Simulation summary

Ca₂CuGa₃Al₄ (P4̄m2) / HSE06 / density of states within about 0.4 eV of the Fermi level: 0.219 states/eV per atom
ordered In₀.₆Al₀.₄N (Imm2), neutral vacancy on the indium sublattice (V_In) (site 2 of 2), 30 atoms/cell / r2SCAN / mean outward shift of the defect site's first shell of neighbours: 0.139 Å / largest shift of a host atom: 0.294 Å
Ag₃Zn₂Al₆ (R3̄m), tin atom occupying a zinc lattice site (Sn_Zn), substituted fraction x = 1/8 / MACE-MPA-0 (machine-learned potential) / substitution energy: 0.6 eV
Mg₅Zr₄ (I4/mmm), (110) slab, thickness t = 13.9 Å / r2SCAN / work function: 3.7 eV
MgLaPd2Ga (I-4m2), Ge substituting for Ga, 1 in 5 / HSE06 / density of states within about 0.4 eV of the Fermi level: 0.487 states/eV per atom
Cs3GaF6 (R-3), Cl substituting for F, 1 in 24 / HSE06 / calculated widest gap near the Fermi level: 6.919 eV / calculated gap between filled and empty levels: 6.919 eV
TaV₂N (C2/m), (001) slab, thickness t = 11.2 Å / r2SCAN (remark: doubtful) / mean distance to the nearest neighbour: 1.996 Å / distance between the film's outermost nuclei: 10.53 Å / shortest distance between two atoms: 1.890 Å
calcium monoaluminate (CaAl₂O₄) (P2₁/m), zinc atom occupying a calcium lattice site (Zn_Ca), substituted fraction x = 1/4 / PET-OMat-S+D3(BJ) (machine-learned potential) / substitution energy: 4.7 eV
LaGa₃ (C2/m), (001) slab, thickness t = 13.9 Å / LDA / work function: 4.1 eV
Mg₂Ru₂P (C2/m), neutral oxygen interstitial (Oᵢ), relative to the pure elements, supercell of 30 atoms / PBEsol / defect formation energy: -2.3 eV
VPt₃ (P6₃/mmc), copper atom occupying a platinum lattice site (Cu_Pt), substituted fraction x = 1/18 / r2SCAN / lattice constant a: 5.491 Å / lattice constant c: 4.478 Å / mean distance from the doped site to its 12 nearest neighbours: 2.718 Å / change in volume per atom: -0.802 %
Mn₂TiCrTe₆ (R3), neutral vacancy on the tellurium sublattice (V_Te) (site 2 of 2), 30 atoms/cell / SCAN+rVV10 / density of states within about 0.4 eV of the Fermi level: 0.456 states/eV per atom / spin polarisation near the Fermi level: 27.15 % / net spin moment of the cell: 8.881 μB / largest spin moment on one atom: 4.215 μB